First-principles data

According to r2SCAN+U, RbVF4 in C2/c has a hole mass (along c) of 6.4 m_e and a hole mass (along b) of 6.8 m_e.
At the DFT (r2SCAN) level, DyPtSn in P-62m shows an electrons per atom (filled shells, Sn 5p) of 2.9 and a band centre from the Fermi level (filled shells, Sn 5p) of -3.31 eV.
According to DFT (r2SCAN), Ca2YIn in P4mm has a states at the Fermi level of 0.74 per eV per atom.
According to DFT (r2SCAN), Hf2TiPd2Al5 in P4/mbm has a volume of 16.8 Å³ per atom.
At the hybrid DFT (HSE06) level, Tl2NbOCl5 in I4mm shows a calculated band gap of 2.99 eV.
According to DFT (r2SCAN), BaCo2Ga9 in P6/mmm has a volume of 17.5 Å³ per atom.
According to r2SCAN+U, ZnCo2SbO6 in P1 has an electron effective mass of 4.10 electron masses.
According to DFT (r2SCAN), Ba2Ni2Ge2N in C2/m has a resistivity times mean free path along worst axis of 70.4 ×10⁻¹⁶ Ω m².
At the r2SCAN+U level, Ba2CaCr2F14 in P2/c shows a quadrupole coupling size (Ca) of 4.63 MHz, a highest NQR line (Ca) of 0.938 MHz, a field gradient Vzz (Cr) of -10.1 ×10²¹ V/m², a field gradient's asymmetry (Cr) of 0.46, a quadrupole coupling size (Cr) of 36.6 MHz and a highest NQR line (Cr) of 18.9 MHz.
According to DFT (r2SCAN), ZrCoGe3 in Pbcm has an electrons per atom (filled shells, Ge 4p) of 2.7 and a band centre from the Fermi level (filled shells, Ge 4p) of -3.35 eV.
According to DFT (r2SCAN), La2Pd4BiAs3 in P-4m2 has a resistivity times mean free path along worst axis of 35.8 ×10⁻¹⁶ Ω m².
According to DFT (r2SCAN), tetracalcium phosphate (Ca4O(PO4)2) has a mean Bader charge (Ca) of 1.62 e, a mean Bader charge (P) of 3.86 e and a mean Bader charge (O) of -1.58 e.